chromium at the (112̄1)[11̄00] symmetric tilt grain boundary in hcp ruthenium, solute at its minimum-energy site, area per solute 0.84 nm² | r²SCAN | distance from the Cr solute to the nearest Ru atom: 2.50 Å | q_Bader of the Cr solute: 0.86 e | magnetic moment of the Cr solute (Hirshfeld): 2.04 μB | atomic volume of the Cr solute (Voronoi): 13.5 Å3